1. Y-doped wurtzite GaN with Y on 16.7% of cation sites, biaxially strained (+1%) (0001) film, single Ga40Y8N48 SQS, coherent polarization reversal through the layered hexagonal phase: DFT (LDA) (remark: the same calculation in r2SCAN+rVV10 missed its lab check; real films switch at far lower fields) intrinsic coercive field from the maximum slope of the switching path, forward 33.6 MV/cm, intrinsic coercive field from the maximum slope of the switching path, backward 33.8 MV/cm